Within HSE, bromine incorporated on the oxygen sublattice (BrO) (site 3 of 5) in K$_2$MgH$_4$Cr$_2$O$_{10}$ (P$\bar{1}$, triclinic) (substitution level 1/20) (remark: doubtful) is found to have a computed largest E$_g$ near the Fermi energy of 2.507 eV.
Within r2SCAN+rVV10, PtTeCl$_2$ (P2$_1$/m, monoclinic) is found to have a computed largest E$_g$ near the Fermi energy of 1.607 eV and a computed gap between the highest occupied and lowest unoccupied levels of 1.607 eV.
Sulfur incorporated on the oxygen sublattice (SO) (next to 2 Ca and 2 Sn) in Sn$_2$Ca$_3$O$_7$ (Cmc2$_1$, orthorhombic) (substitution level 1/14) was studied in rSCAN, where its computed largest E$_g$ near the Fermi energy equals 2.700 eV and its computed gap between the highest occupied and lowest unoccupied levels equals 2.700 eV.
Gold incorporated on the zinc sublattice (AuZn) in CrZnPO$_5$ (P$\bar{1}$, triclinic) (substitution level 1/4) was studied in mBEEF, where its computed largest E$_g$ near the Fermi energy equals 1.631 eV and its computed gap between the highest occupied and lowest unoccupied levels equals 0.213 eV.